Calculated properties

With r2SCAN with a full core hole, we obtain for an O atom (neighbours In at 2.04 Å (which has 5 O), In at 2.08 Å (5 O), In at 2.20 Å (6 O)) in amorphous In-Zn oxide (In:Zn = 5:1) (defect-free, quenched sample 5, 1 eV broadening, energy scale calibrated to ZnO's measured peak) (remark: not checked against measurements; a learned potential made the glass) a peak cross-section of the O K-edge absorption (1st of 5 peaks) of 0.81 Mb, a peak cross-section of the O K-edge absorption (2nd of 5 peaks) of 0.73 Mb, a peak cross-section of the O K-edge absorption (3rd of 5 peaks) of 0.69 Mb, a peak cross-section of the O K-edge absorption (4th of 5 peaks) of 0.46 Mb and a peak cross-section of the O K-edge absorption (5th of 5 peaks) of 0.38 Mb.